Calculated properties

| Crystal | Symmetry | Method | Remark | Formation energy from the elements [eV atom⁻¹] |
|---|---|---|---|---|
| K$_{2}$RbIrH$_{6}$ | Fm$\bar{3}$m, cubic | PET-OMAD-S+D3(BJ) (machine-learned potential) | - | -0.42 |
| RhAlI$_{6}$ | C2, monoclinic | vdW-DF3-opt2 | doubtful: it includes the strain energy of another functional's geometry | -0.83 |
| ordered CdAs$_{0.25}$P$_{1.75}$ | P2, monoclinic | DFT-PBEsol | - | -0.09 |
| Sn$_{2}$BiSbTe$_{5}$ | R3m, rhombohedral | hybrid DFT (HSE06) | doubtful: it includes the strain energy of another functional's geometry | -0.21 |
| SnZrSe4 | I-4 | PET-OMat-S (machine-learned potential) | - | -0.65 |
| Sr$_{2}$Pd | I4/mcm, tetragonal | hybrid DFT (HSE06) | doubtful: it includes the strain energy of another functional's geometry | -0.46 |
| Ga$_{3}$Sn | Pm$\bar{3}$m, cubic | DFT-PBEsol | - | 0.03 |
| Ti$_{6}$RuTe$_{2}$ | P$\bar{6}$2m, hexagonal | PET-OMat-S (machine-learned potential) | - | -0.42 |
| Au$_{2}$Pd$_{2}$In | C2/m, monoclinic | DFT-PBEsol | - | -0.30 |
| Mg$_{3}$CdZn$_{2}$O$_{6}$ | P3m1, trigonal | DFT-PBEsol | - | -1.96 |
| GeSnSSe | R$\bar{3}$m, rhombohedral | DFT (r2SCAN) | - | -0.26 |
| Pb$_{3}$HgSn$_{2}$Te$_{6}$ | Amm2, orthorhombic | DFT (r2SCAN) | - | -0.33 |